{"compound": "InGaZnO₄ (amorphous, quench rate = 3 K/ps)", "system": "Ga atom (bonded to 4 O; 3.95 Å from the defect) at an O vacancy (charge +2; the missing O was bonded to 2 In, 1 Ga and 1 Zn; nearest metals In at 2.3 Å, Zn at 2.4 Å, In at 2.4 Å, Ga at 2.7 Å and Zn at 3.2 Å)", "method": "r2SCAN", "remark": "such values missed their lab check; a learned potential made the glass", "⁷¹Ga quadrupole coupling constant (C_Q) [MHz]": -22.0, "quadrupolar asymmetry parameter ηQ": 0.70}